rev-vdW-DF2 predicts that the I_Ni defect 5.0 Å beneath the Ni/Si-terminated (010) surface of NiSi (axes b < a < c) (remark: metastable, as a structure with a displaced host atom lies lower) has an I height above the topmost atoms of the clean surface of -4.76 Å, a displacement Δr of I from its nominal lattice site of 0.57 Å, a d_min(I–Ni) of 2.43 Å, a d_min(I–Si) of 2.64 Å, a Bader effective charge of I of -0.27 e and a maximum atomic displacement d_max in the host of 1.12 Å.